AuPt₄Zn₁₀ (C2/m), neutral gold-on-platinum antisite defect (AuPt) (site 1 of 2), periodic cell with 45 atoms | GGA-PBEsol | density of states within about 0.4 eV of the Fermi energy: 0.327 states/eV per atom
Pd5CdP (P4/mmm), As substituting for P, 1 in 4 | TM | density of states within about 0.4 eV of the Fermi energy: 0.433 states/eV per atom
Al₄Pt₇Sn (Cm), middle pair | HSE | density of states within about 0.4 eV of the Fermi energy: 0.248 states/eV per atom
Nb9AlB17 (Cm), middle pair | r2SCAN+D3(BJ) | density of states within about 0.4 eV of the Fermi energy: 0.336 states/eV per atom